First-principles data

crystal, symmetry, method, remark, result
monoclinic InSe3Te, P21/m, r²SCAN+rVV10, -, number of 5s electrons per indium atom in filled states 1.0; mean energy of the filled indium 5s states measured from the Fermi level -5.90 eV; number of 5p electrons per indium atom in filled states 1.6; number of 5s electrons per tellurium atom in filled states 2.0; mean energy of the filled tellurium 5s states measured from the Fermi level -11.38 eV; number of 5p electrons per tellurium atom in filled states 3.5
rhombohedral Cl2O3Si2, R-3, r²SCAN+rVV10 shifted to the HSE06 gap, -, direct absorption edge (α = 1 μm⁻¹) 7.76 eV; calculated onset energy in excess of the band gap E_g 0.43 eV; direct absorption edge (α = 10 μm⁻¹) 9.12 eV; coefficient of direct absorption for 589 nm light 0.00 per μm; ideal solar conversion efficiency of a 0.5 micron thick PV cell without phonon-assisted absorption 0.0 %
hexagonal AgCuIrMg3Y3, P-6, r2SCAN, -, yttrium 4d density of states at the Fermi energy per eV per yttrium atom 1.49; iridium 5d density of states at the Fermi energy per eV per iridium atom 0.34; copper 3d density of states at the Fermi energy per eV per copper atom 0.10; silver 4d density of states at the Fermi energy per eV per silver atom 0.053
monoclinic Ni2PdPt2, C2/m, r2SCAN, -, mean atoms-in-molecules (AIM) charge on Ni 0.40 e; mean atoms-in-molecules (AIM) charge on Pd -0.04 e; mean atoms-in-molecules (AIM) charge on Pt -0.38 e
monoclinic C11H12N4, C2/c, r²SCAN+rVV10, -, electron effective mass for density of states calculations 11 m_0; effective conduction band density of states (300 K) 9.5e+20 cm^-3; energy separation to the next conduction band 0.00 eV; effective mass of holes 4.9 m_0; hole density-of-states effective mass 4.7 m_0; effective density of states in the valence band at 300 K 2.6e+20 cm^-3
IrAu2Sn4, C2/m, r2SCAN, -, average Bader volume of Ir 22.5 Å³; average Bader volume of Au 24.8 Å³; average Bader volume of Sn 21.7 Å³
Ca2Ti3O8, C2/m, r2SCAN, -, EFG V_zz (Ca) -2.73 ×10²¹ V/m²; quadrupole asymmetry parameter for calcium 0.01; magnitude of e²qQ/h at the Ca site 2.69 MHz; highest zero-field quadrupole resonance frequency of the Ca nuclei 0.577 MHz
trigonal CaCu2Ga2Mg, P-3m1, r2SCAN, "metallic, and in good metals electrons carry most of the heat", B/G 1.59; longitudinal speed of sound 4.96 km s⁻¹; sound velocity v_T (shear mode) 2.90 km s⁻¹; Debye velocity 3.22 km s⁻¹; Debye temperature (Θ_D) 365 K; minimum lattice thermal conductivity 0.87 W/m-K
cubic GaPtSn, F-43m, r2SCAN, -, elastic stiffness C11 154 GPa; elastic stiffness C12 100 GPa; elastic stiffness C44 29.0 GPa
Ba2ScO3Cl, P4/nmm, r2SCAN, -, magnitude of e²qQ/h at the Cl site 2.84 MHz; highest zero-field quadrupole resonance frequency of the Cl nuclei 1.42 MHz
tetragonal Br5Cs2Ni, I4mm, r²SCAN+U+rVV10, -, ab-plane effective electron mass 1.7 m_0; m_e* along c 30 m_0
HgAs2O6, P-31m, r2SCAN, -, "number of 2p electrons per oxygen atom in filled states 5.0; oxygen 2p band centre (filled states only, valence band top at zero) -2.97 eV"
cubic Ag4Cu6F19, I23, r2SCAN, -, magnetic moment per atom 0.00 μB per atom
CeRhSi3, I4mm, r2SCAN, -, number of 3p electrons per silicon atom in filled states 2.6; mean energy of the filled silicon 3p states measured from the Fermi level -3.92 eV
orthorhombic O5TaV, Pnma, r2SCAN, -, elastic stiffness C44 66.4 GPa; elastic stiffness C55 46.5 GPa; elastic stiffness C66 36.3 GPa
trigonal silver hexafluoroantimonate(V), P-31c, r2SCAN, -, shortest Sb–F distance 1.90 Å; shortest Ag–F distance 2.45 Å